First-principles data

Calculations on CrMo3Ru2 (space group R-3m) (-1.2% biaxial strain in the (11-20) plane) with PBEsol yield a frequency of the lowest Γ-point optical mode (negative values denote imaginary frequencies) of 70.72 cm^-1.
With MS2, we obtain for ScGe2SbTe5 (space group Cm) (remark: doubtful) a calculated lowest direct bandgap of 0.617 eV.
With HSE06, we obtain for Al4InSb5 (space group Imm2) a calculated band-gap energy of 1.6 eV.
With WC, we obtain for Cu3Zr (space group P63/mmc) a calculated band-gap energy of 0.0 eV.
Calculations on In2Al4P5As (space group P3m1) with PET-OMAD-S (machine-learned potential) (remark: without LO-TO splitting) yield a highest optical phonon frequency at Γ of 451 cm^-1.
Calculations on In4BiSb3 (space group P-43m) with r2SCAN (remark: without LO-TO splitting) yield a highest optical phonon frequency at Γ of 168 cm^-1.
With HSE06, we obtain for Ba2Ag2SeTeF2 (space group P4mm) (+3% biaxial strain in the (100) plane, other dimensions held) a frequency of the lowest Γ-point optical mode (negative values denote imaginary frequencies) of 35.24 cm^-1.
With HSE06, we obtain for Nb4ZnSiC2 (space group P-6m2) a density of states within about 0.2 eV of the Fermi energy of 0.304 states/eV per atom.
Calculations on cubic antiperovskite Sr3GeO with MACE-MPA-0 (machine-learned potential) yield a max. Γ phonon freq. (computed cell) of 315.7 cm^-1.
With HSE06, we obtain for Zn3Cd2S2Te3 (space group R3m) (at 1.5 GPa) a calculated band-gap energy of 1.0 eV.
Calculations on Zn4S3Te (space group P3m1) with PET-OMAD-S (machine-learned potential) yield a frequency of the lowest Γ-point optical mode (negative values denote imaginary frequencies) of 40.27 cm^-1, a κ_l,avg (300 K) of 9.289 W/(m K), an in-plane (⊥ c) lattice thermal conductivity at room temperature of 10.55 W/(m K), a lattice contribution to the c-axis thermal conductivity at room temperature of 6.771 W/(m K) and a lattice thermal conductivity (κ_xx + κ_yy + κ_zz)/3 at room temperature with one isotope per element of 9.691 W/(m K).
Calculations on SnCdMgS3 (space group P3m1) with r2SCAN yield a direction-averaged hole mass m_h (harmonic mean) of 0.566 m0.
With rev-vdW-DF2, we obtain for InLaSe3 (space group P21/m) (on the lattice of YInSe3) a calculated lowest direct bandgap of 1.358 eV.
With LDA, we obtain for RhCuW2 (space group Pmm2) a volume of 14 Å³ per atom.
With PBEsol, we obtain for Ga5PSb4 (space group I-4) a bulk modulus B_0 of 57 GPa.
Calculations on Ru3YLa2Si6 (space group C2/m) with PBEsol yield a bulk modulus B_0 of 131 GPa.
With HISS, we obtain for InMg3N3 (space group P4/mmm) (remark: without LO-TO splitting) a highest optical phonon frequency at Γ of 734 cm^-1.
With HSE06, we obtain for TaTiK2O6 (space group Fm-3m) a ΔH_f of -2.4 eV per atom.
Calculations on SnGe8Pb3 (space group Pmm2) (at 1 GPa) with PBEsol yield a volume of 27 Å³ per atom.
With PBEsol, we obtain for ZnSn2HgSe4 (space group C2/m) a Voigt–Reuss–Hill shear modulus of 16.36 GPa, a Young's modulus (Voigt–Reuss–Hill average) of 44.85 GPa, a Poisson's ratio (Hill) of 0.370, a longitudinal acoustic velocity (polycrystalline average) of 3.298 km s⁻¹, a S-wave velocity of the polycrystalline material of 1.496 km s⁻¹ and a Debye temperature Θ_D from the average sound velocity of 175.9 K.
Calculations on Bi2SbAsSe2Te4 (space group Pm) with LDA yield a bulk modulus B_0 of 38 GPa.
With RPA@r2SCAN, we obtain for RhY2 (space group Fm-3m) (remark: doubtful: it includes the strain energy of another functional's geometry) a ΔH_f of -0.5 eV per atom.
Calculations on Sn2CGe (space group I-42d) with PET-OMAD-S (machine-learned potential) yield an elastic stiffness constant C44 of 64.26 GPa, a Poisson's ratio (Hill) of 0.244, a hardness (Vickers, empirical estimate) of 7.443 GPa, a longitudinal acoustic velocity (polycrystalline average) of 4.822 km s⁻¹, a S-wave velocity of the polycrystalline material of 2.804 km s⁻¹ and a Debye temperature Θ_D from the average sound velocity of 334.0 K.
Calculations on CaC4Se4 (space group I41/amd) with HSE06 yield a calculated band-gap energy of 1.7 eV.